First-principles data

Formula	Symmetry	System	Functional	Remark	Result
MgScPd4Sn2	No. 166	neutral vacancy on the magnesium sublattice, supercell of 32 atoms	r²SCAN	-	density of states within about 0.4 eV of the Fermi energy 0.432 states/eV per atom
Zr4NbCN4	Cm	neutral Zr vacancy (site 1 of 4), 30-atom cell	r²SCAN	-	density of states within about 0.4 eV of the Fermi energy 0.254 states/eV per atom
Sc3InO2	No. 59	-	MS-PBEl	-	density of states within about 0.4 eV of the Fermi energy 0.337 states/eV per atom
WRuNi2	No. 123	iridium at the ruthenium position, 1 of 8 replaced	r2SCAN+rVV10+SOC	-	density of states within about 0.4 eV of the Fermi energy 0.725 states/eV per atom
Y3Pd8Au	No. 8	-	MVS	-	density of states within about 0.4 eV of the Fermi energy 0.458 states/eV per atom
RuRhAl12	No. 38	neutral rhodium-on-aluminum antisite (next to 10 Al and 1 Ru), supercell of 28 atoms	HISS	-	density of states within about 0.4 eV of the Fermi energy 0.214 states/eV per atom
B1 ScS	-	lithium at the scandium position, with 12.5% lithium	PBEsol	-	density of states within about 0.4 eV of the Fermi energy 0.431 states/eV per atom
Nb2Rh9Zn	No. 123	-	TPSS	-	density of states within about 0.4 eV of the Fermi energy 0.843 states/eV per atom
ordered Hf0.5Ti0.5SeTe	No. 156	arsenic at the tellurium position (site 1 of 4), 1 of 12 replaced	SCAN+rVV10	-	density of states within about 0.4 eV of the Fermi energy 0.327 states/eV per atom
Ta5Cu4Ge4	I4/m	-	HSE06	-	density of states within about 0.4 eV of the Fermi energy 0.221 states/eV per atom
ZrNi2Si2	No. 139	magnesium at the nickel position, 1 of 10 replaced	HSE06	-	density of states within about 0.4 eV of the Fermi energy 0.334 states/eV per atom
Mg8Ga2SnPb	No. 139	-	r²SCAN	-	density of states within about 0.4 eV of the Fermi energy 0.328 states/eV per atom; shear modulus (VRH average) 28.09 GPa; Hill-averaged Young's modulus 69.74 GPa; mixing enthalpy with respect to P4/mmm Mg4GaSn and P4/mmm Mg4GaPb 0.197 meV/atom; Poisson's ratio (Voigt–Reuss–Hill average) 0.241; aggregate compressional wave velocity V_P 4.668 km s⁻¹
Au3Mg2Cu2	No. 107	-	optB88-vdW	-	density of states within about 0.4 eV of the Fermi energy 0.301 states/eV per atom
Sc3Pt2Sn3	No. 157	neutral vacancy on the scandium sublattice, supercell of 24 atoms	r2SCAN+SOC	-	density of states within about 0.4 eV of the Fermi energy 0.427 states/eV per atom
V3SnO8	No. 1	antimony at the vanadium position (site 3 of 3), 1 of 9 replaced	PBEsol	doubtful: it relaxed to a cell whose proportions differ from the given one's by over 8%	density of states within about 0.4 eV of the Fermi energy 0.415 states/eV per atom; spin polarization near the Fermi level 79.94 %; total spin moment m_s of the cell 8.999 μB; largest single-site spin moment (m_max) 1.049 μB
Sr5PtAg2	No. 2	cobalt at the platinum position, 1 of 4 replaced	GAM	-	density of states within about 0.4 eV of the Fermi energy 0.770 states/eV per atom